[OFR2] LaNiGe [P63/mmc], neutral La vacancy, 24-atom cell: density of states within about 0.4 eV of the Fermi energy = 0.965 states/eV per atom
[LDA] rhombohedral BiMgO₆Rh₂ [#146], neutral Rh_Bi, supercell of 40 atoms (remark: doubtful: the average over energy may be far from the value at the Fermi level itself, and can even change the other way): density of states within about 0.4 eV of the Fermi energy = 0.351 states/eV per atom
[HISS] tetragonal Ru₄ScSn₃ [#139], As_Sn (site 2 of 2), 1 in every 12 substituted: density of states within about 0.4 eV of the Fermi energy = 0.150 states/eV per atom
[r²SCAN] rhombohedral CaSn₂ [#166], Cd_Sn (6-fold site), 1 in every 16 substituted: density of states within about 0.4 eV of the Fermi energy = 0.158 states/eV per atom
[BLYP] monoclinic Co₂PtTi [#11]: density of states within about 0.4 eV of the Fermi energy = 1.038 states/eV per atom, spin polarization near the Fermi level = -41.47 %, largest local spin magnetic moment μ_spin = 1.200 Bohr magnetons
[r²SCAN] cubic Co₄IrNb [#216], neutral Nᵢ, supercell of 24 atoms: density of states within about 0.4 eV of the Fermi energy = 0.872 states/eV per atom, spin polarization near the Fermi level = -51.03 %, net magnetic moment of the simulation cell (spin only) = 27.97 Bohr magnetons, largest local spin magnetic moment μ_spin = 1.933 Bohr magnetons
[HSE] tetragonal CuIr₂Ti [#123], Pd_Cu, 1 in every 8 substituted: density of states within about 0.4 eV of the Fermi energy = 0.594 states/eV per atom
[HSE12] monoclinic CoCu₃Ni₄ [#10], neutral Ni_Co, supercell of 32 atoms: density of states within about 0.4 eV of the Fermi energy = 0.202 states/eV per atom, spin polarization near the Fermi level = -7.06 %, net magnetic moment of the simulation cell (spin only) = 21.18 Bohr magnetons, largest local spin magnetic moment μ_spin = 2.237 Bohr magnetons
[r²SCAN] tetragonal HfIr₄Zn₂Zr [#123], Ta_Zr, 1 in every 4 substituted (remark: doubtful): density of states within about 0.4 eV of the Fermi energy = 0.377 states/eV per atom
[TASK] hexagonal CZn [#194], Ni_Zn, 6.25% Ni doping: density of states within about 0.4 eV of the Fermi energy = 0.153 states/eV per atom
[AM05] La2Ru2GeSi [P4mm], neutral Ru interstitial, 24-atom cell: density of states within about 0.4 eV of the Fermi energy = 0.641 states/eV per atom
[HSE06+D3(BJ)] trigonal HfS₄V [#164], Ga_V, 1 in every 6 substituted: density of states within about 0.4 eV of the Fermi energy = 0.074 states/eV per atom, spin polarization near the Fermi level = 51.63 %, net magnetic moment of the simulation cell (spin only) = 4.037 Bohr magnetons, largest local spin magnetic moment μ_spin = 1.135 Bohr magnetons
[GGA-PBEsol] tetragonal O₅Ti₄ [#87], Se_O (5-fold site), 1 in every 20 substituted: density of states within about 0.4 eV of the Fermi energy = 0.477 states/eV per atom
[r²SCAN] 4Hb-tantalum(IV) sulfide, Ni_Ta (site 1 of 2), 25% Ni doping: density of states within about 0.4 eV of the Fermi energy = 0.402 states/eV per atom, spin polarization near the Fermi level = -14.74 %, net magnetic moment of the simulation cell (spin only) = 0.915 Bohr magnetons, largest local spin magnetic moment μ_spin = 0.241 Bohr magnetons
[HISS] Sc4Ir7Ge6 [Im-3m], Si substituting for Ge, 1 in 12: density of states within about 0.4 eV of the Fermi energy = 0.296 states/eV per atom
[r2SCAN+rVV10] tetragonal AlCuPt₂ [#123], As_Al, 1 in every 8 substituted: density of states within about 0.4 eV of the Fermi energy = 0.238 states/eV per atom
[HISS] tetragonal Au₂Nb₅ [#139], neutral Au_Nb (next to 14 Nb), supercell of 35 atoms: density of states within about 0.4 eV of the Fermi energy = 0.596 states/eV per atom
[LDA] PtS2 [Pnnm]: density of states within about 0.4 eV of the Fermi energy = 0.545 states/eV per atom
[optB86b-vdW] hexagonal CGeHfZr [#187]: density of states within about 0.4 eV of the Fermi energy = 0.368 states/eV per atom
[rMS-RPBEl] rhombohedral Mo₂W₅ [#166], neutral V_W (next to 4 Mo and 4 W), supercell of 28 atoms: density of states within about 0.4 eV of the Fermi energy = 0.513 states/eV per atom
[vdW-DF3-opt1] tetragonal Pt₂Si₄TiW [#123], Ta_Ti, 1 in every 4 substituted: density of states within about 0.4 eV of the Fermi energy = 0.495 states/eV per atom
[HISS] NbMn4In [F-43m], neutral In-on-Nb antisite, 24-atom cell: density of states within about 0.4 eV of the Fermi energy = 0.227 states/eV per atom, spin polarization near the Fermi level = -44.76 %, net magnetic moment of the simulation cell (spin only) = 58.67 Bohr magnetons, largest local spin magnetic moment μ_spin = 4.164 Bohr magnetons
[r²SCAN] tetragonal MnPt₉Zr₂ [#123], neutral Nᵢ, supercell of 24 atoms: density of states within about 0.4 eV of the Fermi energy = 0.387 states/eV per atom, spin polarization near the Fermi level = 0.17 %, net magnetic moment of the simulation cell (spin only) = 9.112 Bohr magnetons
[TPSS] ZrNbGe2Sb2 [P4mm], neutral Nb-on-Zr antisite, 24-atom cell: density of states within about 0.4 eV of the Fermi energy = 0.313 states/eV per atom